First-principles data

Bi2Sn3Te6 in R-3m by r2SCAN+rVV10 -> calculated energy band gap 0.00 eV
C3 N6 Ti2 in P6$_{3}$22 by DFT (r2SCAN) -> largest atomic magnetic moment 0.72 μ_B, magnetization 0.18 T, energy of the lowest non-ferromagnetic order relative to the ferromagnetic state 18 meV per magnetic atom
Au1 Hg1 Te2 in P2$_{1}$/c by r2SCAN+rVV10 -> bulk modulus B$_{0}$ 35 GPa
Hg2 Te1 in P2$_{1}$ by r2SCAN+rVV10 -> formation energy -0.09 eV per atom
Ag3 Al1 Ge2 in Pmma by DFT (r2SCAN) -> mass per unit volume 7.31 g/cm3, DOS(E$_{F}$) 0.20 per eV per atom
Ge2 S5 Tl2 in C2/c by DFT (r2SCAN) -> magnetic moment 0.00 μ_B/atom
Mn2 P2 Y1 in I4/mmm by r2SCAN+rVV10 -> cell volume per atom 15.4 A^3/atom
Sr2VO4F in C2/c by DFT (r2SCAN) -> mass per unit volume 4.11 g/cm3, energy relative to competing phases 46 meV atom⁻¹, cohesive energy (E$_{coh}$) 5.87 eV per atom
Bi1 Ga1 Ge14 in F$\bar{4}$3m by DFT (r2SCAN) -> formation energy 0.05 eV per atom
Mn1 Ru1 Sb2 in Pnnm by r2SCAN+rVV10 -> cell volume per atom 19.6 A^3/atom
HfTaFe4 in F-43m, double counting: fixed, bands: r2scan, kelvin: 600 by r2SCAN+DMFT at 600 K with a fixed double counting, paramagnetic -> energy gap from paramagnetic DMFT 0.0 eV, maximum single-axis long-lived local moment of the paramagnetic phase from DMFT 0.70 μ_B, largest DMFT instantaneous local moment m$_{inst}$ along the spin quantisation axis 1.93 μ_B
Co3 Fe5 in Im$\bar{3}$m by DFT (r2SCAN) -> cell volume per atom 11.4 A^3/atom